Computed values

| Formula | Symmetry | Case | Method | Result |
|---|---|---|---|---|
| monoclinic K2SbCO7P | P2_1/m | - | DFT-r2SCAN | average vibrational frequency of the potassium atoms 133 1/cm; average vibrational frequency of the antimony atoms 148 1/cm; average vibrational frequency of the carbon atoms 992 1/cm; average vibrational frequency of the phosphorus atoms 622 1/cm; average vibrational frequency of the oxygen atoms 483 1/cm |
| orthorhombic Ba2Si5N8 | Pmn2_1 | negative charge carriers (e⁻) | HSE06 + spin-orbit coupling | Seebeck coefficient (1e+18 cm⁻³ doping, 600 K) -660 μV/K; Seebeck coefficient (1e+19 cm⁻³ doping, 600 K) -462 μV/K; Seebeck coefficient (1e+20 cm⁻³ doping, 600 K) -265 μV/K; Seebeck coefficient (1e+21 cm⁻³ doping, 600 K) -91 μV/K |
| OI-HfO2 | - | holes in the valence band | HSE06 + spin-orbit coupling | Seebeck coefficient (1e+18 cm⁻³ doping, 600 K) 812 μV/K; Seebeck coefficient (1e+19 cm⁻³ doping, 600 K) 614 μV/K; Seebeck coefficient (1e+20 cm⁻³ doping, 600 K) 417 μV/K; Seebeck coefficient (1e+21 cm⁻³ doping, 600 K) 228 μV/K |
| GdRuO4 | C2/c | at 600 K | DFT-r2SCAN | a-axis lattice thermal conductivity 4.1 W/(m K); lattice contribution to the b-axis thermal conductivity 3.3 W/(m K); c-axis lattice thermal conductivity 4.4 W/(m K) |